First-principles data

Q: What does r2SCAN molecular dynamics give for the recoil ejection of NH3 from the surface of reconstructed NH2- and NH-terminated amorphous Si3N4 surface with 5.2 HF/nm² added (NH3 launched outward along the normal with 0.5899 eV, all its atoms at one velocity, no covalent anchoring, N sitting 2.21 Å lower than the highest atom, cell area 1.16 nm², 0 K, one run) (remark: may be off, as the trajectory didn't conserve energy well; a learned potential made the glass)?
A: The outward z-displacement of NH3 at time 181.3 fs is 3.51 Å and the outward z-displacement of NH3 at time 214.3 fs is 4.01 Å.